First-principles data

## ordered Mg0.5Cd0.5I2 (#10), 2D sheet, 1 layer
HSE06+BSE results
binding energy of the lowest direct exciton: 1.062 eV
energy of the lowest bright exciton: 2.737 eV

## CaH4O2Cl2 (#12)
HSE06+BSE results
binding energy of the lowest direct exciton: 1.481 eV
energy of the lowest bright exciton: 5.870 eV
onset of strong absorption (10 per μm): 5.764 eV
reflectance at 589 nm: 6.256 %
refractive index at 589 nm: 1.667

## Sn2ZrF8 (#12)
HSE06+BSE results
binding energy of the lowest direct exciton: 1.030 eV
energy of the lowest bright exciton: 4.291 eV
refractive index at 589 nm with excitons: 1.901

## NaTaO3 (R3c)
G0W0+BSE results
binding energy of the lowest direct exciton: 0.479 eV
refractive index at 589 nm with excitons: 2.290